r²SCAN + T-matrix and Boltzmann transport run on α-aluminum oxide, substitutional C impurity at the O site, q = -1, S = 1/2, no electron-phonon scattering, defect density 1e20 cm⁻³, orientational average (remark: this method missed its lab check on dopants that give free carriers; the defect's scattering is probably a little low; leaves out scattering by the defect's spin or reorientation) finished: phonon heat conductivity at a temperature of 200 K = 68.8 W/(m K), phonon heat conductivity at a temperature of 400 K = 25.6 W/(m K), phonon heat conductivity at a temperature of 600 K = 16.5 W/(m K)
LDA on r²SCAN+rVV10 geometries run on short-circuited TiN(111)/wz-Ga₀.₆₇Sc₀.₃₃N(0001)/TiN(111) heterostructure with each electrode terminated by its N plane, ferroelectric: 8 cation layers, single domain, ordering: zigzag minority-cation chains, electrodes: rock-salt TiN strained to the ferroelectric, interfaces: abrupt (remark: the same calculation in r2SCAN+rVV10 missed its lab check; includes any change in the interface's bonding) finished: Δφ_Bn on switching P from pointing toward the electrode to pointing away from it = 0.55 eV
HISS run on O vacancy–H complex near the amorphous Al₂O₃/bixbyite In₂O₃(001) interface, 7.3 Å from interface 1, on the bixbyite In₂O₃ side (remark: one site in one model; the passivant doesn't stay bonded at the defect; its depth differs with its charge; not checked against measurements) finished: defect passivation energy for atom exchange with H₂ molecules at a mid-gap Fermi level in bixbyite-type In₂O₃ (negative when exothermic) = -1.59 eV
rev-vdW-DF2 run on reaction of adsorbed H₂ with adsorbed I to give adsorbed HI and adsorbed H on the Si-terminated (10-12) surface of TaSi₂ finished: TS bond distance of the cleaving H–H bond = 1.48 Å, H-I bond length in the transition state (forming bond) = 1.71 Å, imaginary frequency of the transition state (magnitude, rigid slab) = 324 cm⁻¹, net charge on the adsorbate at the saddle point (Bader partitioning) = -0.61 e, zero-point energy correction to the forward activation energy = 0.01 eV
harmonic transition-state theory on optB88-vdW//rev-vdW-DF2 run on the reaction AlH(N(CH3)2)2* → AlH(N(CH3)2)* + N(CH3)2* on Al-terminated Al3Ta(110) (remark: the same calculation in rev-vdW-DF2 missed its lab check on barriers) finished: lg(k_fwd/s⁻¹) at 200 °C = 2.3, lg(k_fwd/s⁻¹) at 300 °C = 4.2, lg(k_fwd/s⁻¹) at 400 °C = 5.6, log10 of the reverse rate coefficient in s⁻¹ per surface site at 300 °C, for unit coverages of the reacting species = 7.6, log₁₀ of the surface reaction probability per collision from the gas phase at 300 °C = 0.0
scalar-relativistic r²SCAN run on pair of neutral Mn and Cu atoms in vacuum, different orbitals for different spins, lowest state found finished: ⟨S²⟩ value at R = 2 Å = 12.04, ⟨S²⟩ value at R = 2.2 Å = 12.04
r²SCAN ΔSCF run on amorphous In-Ga-Zn-O (In:Ga:Zn = 2:3:1), Ga atom (with a share of the trapped electrons; neighbours O at 1.90, 1.93 and 1.98 Å; nearest metal Ga at 2.40 Å; 2.52 Å from the defect) at interstitial H (charge -1; as a hydroxyl; nearest metals Zn at 2.5 Å, Ga at 2.5 Å, Ga at 2.6 Å, Ga at 2.8 Å and Ga at 3.2 Å) (remark: not checked against measurements; a learned potential made the glass; metals trap two of the electrons, and in HSE06 such forms are almost never as stable as charge +1; without the cell's charged background, about 0.2 eV higher per unit of positive charge) finished: Ga 2p BE shift vs. mean Ga BE of the defect-free film = -0.29 eV
r²SCAN+rVV10 run on a free-standing (010) film of 2 cation layers cut from polar orthorhombic (Pca21) HfO2, polar axis c, bare (remark: not checked against measurements) finished: interlayer spacing between cation layers 1 and 2 (numbered from the surface, averaged over both faces) = 2.133 Å
PBEsol (partly with r²SCAN force constants) + T-matrix and Boltzmann transport run on carbon (space group No. 227), substitutional La impurity, defect charge -1, conc. 1E20 cm-3, temp. 300 K, relaxation-time approx., w/o free-carrier scattering (remark: the same calculation in r2SCAN missed its lab check on dopants that give free carriers; from a small supercell, whose images affect the defect strongly) finished: frequency up to which the spectral thermal conductivity integrates to 50% of κ_lat = 12 THz, phonon MFP at 50% thermal conductivity accumulation = 130 nm
PBE0-D3(BJ) run on gas-phase reaction SiMe(NMe2)3 + H2O → SiMe(NMe2)2(OH) + HNMe2 (remark: not checked against measurements) finished: enthalpy of reaction at 298 K = -40.6 kJ/mol, ΔrS(298 K, 1 bar) = 28 J/(mol K)
r²SCAN+rVV10 run on Al/Sb co-substituted anatase TiO₂ with 1 Al and 1 Sb on the Ti sublattice per 8 f.u., lowest-energy config. found, stress = 0, SG P-42m (remark: not checked against measurements) finished: maximum deviation of oxygen from its ideal crystallographic position = 0.06 Å
r2SCAN run on iridium (space group No. 225), unsupported 0.68-nm-thick nanosheet with (110) faces, made, thickness: 5 atomic layers, adsorbate: N (ordered, top side only), coverage: 9.5 atoms/nm² (remark: not checked against measurements; the adsorbed layer is unstable against desorbing as molecules; for the clean film: magnetic here, unlike the bulk, perhaps spuriously) finished: nitrogen adsorption energy ΔE_ads per adatom (referenced to ½ N₂, negative if favorable, without zero-point correction) = 0.62 eV
transition-state theory on r²SCAN+rVV10 run on pristine Ru(0001), reaction MoCl5 → MoCl4* + Cl* at a full inhibitor layer of 3-hexyne (bound by hexyne → C6H9* + ½ H2; 3.2 per nm²), less one molecule per cell,, A = 1.57 nm², P = 10 Pa (remark: not checked against measurements; an unconfirmed saddle; with estimated vibrations) finished: log10 of the site-normalized net reaction rate in s⁻¹ at 250 °C, with competing channels neglected = 4.1, log10 of the site-normalized net reaction rate in s⁻¹ at 400 °C, with competing channels neglected = 4.1, log10 of the site-normalized net reaction rate in s⁻¹ at 550 °C, with competing channels neglected = 4.0
PBEsol run on monoclinic P21/c ZrO₂, +3% biaxial strain relative to the polar phase's (001) plane, lowest-energy orientation for this phase (remark: not checked against measurements) finished: average low-frequency dielectric constant at constant strain = 20.9, clamped static ε_⊥ with the long axis and the twofold axis in-plane = 23.2, mean optical dielectric constant = 5.29, lowest principal clamped static permittivity ε^S = 17.7, middle eigenvalue of the static dielectric tensor at fixed strain = 21.8, ε_max^S (static, largest principal value) = 23.3
optB88-vdW//rev-vdW-DF2 run on decomposition of adsorbed MoOI₄ to adsorbed MoI₄ and adsorbed O on the silicon-terminated (10-11) face of hexagonal MoSi₂ (remark: this method puts whole depositions too far uphill; the surface itself rearranges) finished: ΔE_r (each adsorbed species calculated separately) = -0.65 eV
r²SCAN+rVV10 run on single adatom of Cu on W(110) with one quarter of its top-layer sites taken by Sn (remark: the added element's arrangement is assumed) finished: nearest-neighbor W distance at the saddle point of the minimum-barrier hop = 2.39 Å, h_TS of the easiest hop (zero at the clean surface's outermost atom) = 1.68 Å, QTAIM (Bader) charge at the saddle point of the lowest-barrier hop = -0.11 e, abs(μ_spin) on the adatom (Hirshfeld, easiest-hop saddle) = 0.00 μB
ωB97M-V//ωB97X-D3(BJ) run on gaseous Co(C2H4)2, name: bis(ethylene)cobalt (remark: spin-contaminated) finished: Co 3d character of the orbital vacated on vertical ionization = 80 %, Co 4s character of the orbital vacated on vertical ionization = 15 %, C 2p character of the orbital vacated on vertical ionization = 4 %, r_rms of the orbital vacated on vertical ionisation = 1.1 Å
LC-ωPBE-D3(BJ)/SMD//B3LYP-D4 with no outer waters run on aqueous conversion of [MoO2(HPO4)(OH)(H2O)2]⁻ (distorted octahedral, singlet, ligand bound by 1 phosphoryl O, protonated at phosphoryl O) to [MoO2(HPO4)(OH)]⁻ (trigonal bipyramidal, singlet, ligand bound by 2 phosphoryl O, protonated at phosphoryl O), balanced by liquid water; ligand, in any protonation state: phosphate (remark: not checked against measurements) finished: standard Gibbs energy difference (products − reactants) at 25 °C = -18.5 kJ/mol
r2SCAN run on wurtzite GaN (space group P63mc), Pt migration by the interstitial mechanism, path: the lowest for long-range travel within one plane, charge 0 (remark: not checked against measurements) finished: E_m(ΔV/V_0 = -1.5%, hydrostatic strain) = 1.185 eV, E_m(ΔV/V_0 = +1.5%, hydrostatic strain) = 1.147 eV, migration energy at -2% biaxial strain in the (001) plane = 1.246 eV, migration energy at +2% biaxial strain in the (001) plane = 1.033 eV, minimum hopping barrier among orientations at ε = -1% under uniaxial stress σ ∥ [100] = 1.158 eV, minimum hopping barrier among orientations at ε = +1% under uniaxial stress σ ∥ [100] = 1.138 eV
ωB97M-V//ωB97X-D3(BJ) run on gaseous Ni(acac), name: (acetylacetonato)nickel (remark: not checked against measurements) finished: VIE = 7.36 eV, adiabatic ionization energy (AIE) = 7.24 eV, VEA = 0.02 eV, EA_ad = 0.23 eV, vertical detachment energy of the anion = 0.44 eV
HSE06 run on TlMo₆S₈ (space group No. 148), r²SCAN geometry finished: average Fermi velocity = 1.69 ×10⁵ m/s
HSE06 on r²SCAN geometries run on a-InGaZnO₄ obtained at a quenching rate of 3 K ps⁻¹, Ga atom (neighbours O at 1.81, 1.86, 1.88 and 1.90 Å; H at 2.10 Å; nearest metal Zn at 2.97 Å; 2.1 Å from the defect) at interstitial H (charge 0; as H on metal; nearest metals Zn at 1.7 Å, Ga at 2.1 Å, Zn at 2.8 Å, Ga at 3.2 Å and In at 3.4 Å) (remark: a learned potential made the glass; this form is never the stable one in HSE06) finished: local s spin magnetization inside the PAW sphere = -0.006 electrons, atomic p spin population (PAW sphere) = -0.007 electrons, d spin density integrated over the atom's PAW sphere = 0.006 electrons
PBEsol run on Si(001)-(2×1):H surface (termination intact outside the sites involved), band of the bend of SiH bonded to Cl and two Si (the higher in wavenumber of 2 such; one mode per cell) at the reacting site before the step Cl* + H* → HCl(g) (with both atoms from the first of two neighbouring top atoms that aren't dimerised (SiH-Cl and GeH-H); each site atom also has an outer H), in-plane cell area of 2.4 nm² (remark: not checked against measurements; rough, from few k-points) finished: per-cell infrared absorption intensity summed over x and y in the surface plane = 2.7 km/mol
harmonic transition-state theory on r²SCAN+rVV10//rev-vdW-DF2 run on elementary step CH₃CH₂CH₂CH₂* + * → CH₃CH₂CH₂CH* + H* on θ-CuAl₂(001) with Al termination (remark: the same calculation in rev-vdW-DF2 missed its lab check on barriers) finished: lg(k_fwd/s⁻¹) at 200 °C = -0.5, lg(k_fwd/s⁻¹) at 300 °C = 1.9, lg(k_fwd/s⁻¹) at 400 °C = 3.6, log10 of the reverse rate coefficient in s⁻¹ per surface site at 300 °C, for unit coverages of the reacting species = 0.4